formula & space group & case & theory & remark & result \\
\hline
model native oxide of W: a-WO$_{3}$, 4.1 OH nm⁻² & - & reaction O-[C3H9Si]* + Hf(NMe2)4 → O-Hf(NMe2)3* + [C3H9Si]NMe2 (Hf(NMe2)4 = tetrakis(dimethylamido)hafnium) at a full inhibitor layer of (dimethylamino)trimethylsilane (bound by SiMe3(NMe2) + H* → SiC3H9* + C2H7N; 2.7 per nm²), less one molecule per cell,, surface cell area 1.46 nm², p = 10 Pa & transition-state theory on r2SCAN+rVV10 & not checked against measurements; from a constrained structure, not a true saddle; one patch of a glass that a learned potential made; the constraint may raise the top; with estimated vibrations & log10(ν / s⁻¹) of the reaction out of the adsorbed state at 250 °C 9.6; log k (base 10, k in s⁻¹) for the surface reaction from the adsorbed state at 250 °C -13.2 \\
gas-phase reaction Pt(CO)3 → Pt(CO)2 + CO & - & - & a collision-limit estimate on ωB97M(2)//PBE0-D3(BJ) & not checked against measurements & log10(k∞,max/s⁻¹) at 200 °C 8.0; log10(k∞,max/s⁻¹) at 300 °C 9.7; log10(k∞,max/s⁻¹) at 400 °C 10.8 \\
attack of HF$_{2}$⁻ in water that breaks the Si-Si dimer bond (SiH-Si) of a nine-atom Si(100) cage capped with H (a silicon cluster model) & - & with 3 extra explicit water molecules and 1 M etchant, via an associative route & ωB97M-V/C-PCM//B3LYP-D4 & this method missed its lab check & Gibbs energy of activation at 25 °C taken as the largest increase from the reactants or any preceding minimum 79.6 kJ/mol; log10 of the per-bond transition state theory rate in s⁻¹ at 25 °C in 1 M etchant -1.2 \\
clean NiSi(010) (Pnma setting, b the shortest axis) & - & Si atom (in SiH; bonded to H, and to 4 Ni and Si of the surface) of reacted SiH2 (split into SiH (on Ni and Si) and H (on Ni)), 0.89 nm⁻² coverage & r2SCAN on r2SCAN+rVV10 geometries & the thin slab distorts; the surface is metastable, as it has a lower form; other products may be lower & ground-state q$_{Bader}$(Si) 1.07 e; Bader charge on Si in the core-hole state, including the charge of the hole 0.12 e; Bader electrons gained by the adsorbate upon core-hole creation (overestimates the charge transfer) 1.61 \\
slab of GaN with Si$_{3}$N$_{4}$-covered polar faces & - & Si atom (bonded to 3 N at 1.65 to 1.72 Å and 1 Si at 2.26 Å; 2.1 Å from the defect's centre; 5.0 Å into the amorphous Si3N4 from the interface at the N face (000-1) of GaN) at an N vacancy (charge +1; 5.1 Å into the amorphous Si3N4 from the interface at the Ga face (0001) of GaN) in a stack & PBEsol ΔSCF on HSE06 geometries & atoms' shifts narrowly missed their lab check; one small model of the interface; includes a wider rearrangement of the stack; atoms move off their sites; the frozen core made Si's shifts 12% too large in test molecules & Si 2p core-level shift with respect to the mean binding energy in the interior of a-Si$_{3}$N$_{4}$ without the defect -0.22 eV; ΔE$_{init}$(Si 2p) relative to the mean binding energy inside defect-free a-Si$_{3}$N$_{4}$ -0.08 eV; Si 2p final-state shift, referenced to the mean peak position in the interior of the pristine amorphous Si$_{3}$N$_{4}$ -0.14 eV \\
gas-phase reaction Zr(MeCp)I3 → Zr(MeCp)I2 + I & - & - & r2SCAN-D4//PBE0-D3(BJ) & not checked against measurements & bond strength as the dissociation enthalpy at T = 298 K 310.4 kJ/mol \\
atomic Cl adlayer on N-terminated ε-TaN(10$\bar{1}$1) & - & cell cross-section 1.12 nm^2 & r2SCAN+rVV10//rev-vdW-DF2 & not checked against measurements; the surface itself rearranges; at best metastable in rev-vdW-DF2; a forced packing, past saturation & integral formation energy per adsorbate at 14.3 nm⁻², referred to gaseous Cl$_{2}$ -1.54 eV \\
aluminum & Fm$\bar{3}$m, No. 225 & interstitial nitrogen at an intrinsic stacking fault on the (111) plane, referenced to its energetically preferred bulk position & PBEsol on rescaled r2SCAN geometries (VASP) & not checked against measurements & site energy at 0.8 Å from the fault center with 4 Al neighbors -0.040 eV \\
thermal ALD of RhAl on Al/Rh-terminated RhAl(110) from Rh(Me-amd)(CO)2, then Al(CH3)3 & - & doses: 10 Pa for 2 s then 100 Pa for 10 s, with 5 s purges, Me-amd: N,N'-dimethylacetamidinate & a mean-field microkinetic model on optB88-vdW//rev-vdW-DF2 (worse than guessing on published processes) & this model missed its lab check; growth from the precursor alone may be false; the precursor already loosens a ligand as it lands; the model has no sink for the precursor's carbon, so any that stays limits growth; unlimited, CVD-like growth from an endless supply of gas, off the film's composition, with solid C favoured & net growth per cycle of aluminum at a deposition temperature of 400 °C 1600 atoms/nm²; net growth per cycle of rhodium at a deposition temperature of 400 °C 14000 atoms/nm² \\
a-InGaZnO$_{4}$ model prepared by cooling at 3 K/ps & - & O atom (bonded to 1 In, 1 Ga and 1 Zn; 3.27 Å from the defect) (the lower in shift of 2 such) at an O vacancy (charge 0; the missing O was bonded to 1 In, 1 Ga and 2 Zn; nearest metals Zn at 1.4 Å, Zn at 1.7 Å, In at 2.3 Å, Ga at 2.7 Å and Ga at 3.1 Å) & DFT (r2SCAN) & not checked against measurements; a learned potential made the glass; includes a lasting rearrangement of the glass; with the core hole its sign may differ & initial-state oxygen 1s core-electron binding energy minus its mean value in the film without defects -0.60 eV; change in the atom's initial-state O 1s binding energy on introducing the defect -0.08 eV \\
fluorinated β-Ga$_{2}$O$_{3}$(010) with 11.6 F/nm² & - & reaction Ga(SCH3)2* + F* + CH3SH(g) → Ga(SCH3)3* + HF(g) at a top Ga atom (originally bonded to 3 F and 2 O), 1.37 nm^2 surface supercell & RPBE//r2SCAN+rVV10 & not checked against measurements; a state may be metastable; the surface is metastable, as it has a lower form & ΔE$_{rxn}$ for the ligand-uptake step 0.87 eV \\
ion-pair production in the gas phase (e + CrOBr$_{2}$ → CrBr$_{2}$⁺ + O⁻ + e) & - & - & PBE0-D3(BJ)//ωB97X-D3(BJ) & not checked against measurements & thermochemical threshold at 0 K 12.39 eV \\
Cl-passivated Si(001)-(2×1) & - & reaction GeH4(g) + Cl* → GeH3* + HCl(g) (exchange with a surface group; the two bonds swap partners) at a surface Si atom, periodic surface cell, 2.36 nm² & RPBE//r2SCAN+rVV10 & not checked against measurements & ΔE$_{ads}$ before reaction (negative if bound) 0.07 eV; energy of reaction between isolated reactants and isolated products 0.57 eV; reaction energy to the adsorbed product state, referenced to the separated reactants, before desorption 1.50 eV \\
adsorbed C$_{2}$H$_{2}$ on Rh(111) with preadsorbed Si at 15.9 atoms/nm² & - & cell cross-section 1.01 nm^2 & optB88-vdW//rev-vdW-DF2 & the same calculation in rev-vdW-DF2 missed its lab check on clean surfaces & adsorption energy ΔE$_{ads}$ (exothermic negative) -1.97 eV; change in E$_{ads}$ with respect to the pristine surface (positive = less strongly bound) 0.75 eV \\
amorphous In-Ga-Zn oxide (In:Ga:Zn = 1:4:1) & - & Ga atom (bonded to 6 O at 1.92 to 2.07 Å), defect-free, quenched sample 1 & LAK on r2SCAN geometries & such values missed their lab check; a learned potential made the glass & ⁷¹Ga quadrupole coupling C_Q (eQV_zz/h) -9.5 MHz \\
atomic S adsorbed on fluorinated α-Al2O3(0001), with 15.3 bridging F per nm² & - & adsorbate density 0.73 nm^-2 & r2SCAN+rVV10 & - & d$_{min}$(S_ads···F_surf), nonbonded 3.16 angstrom \\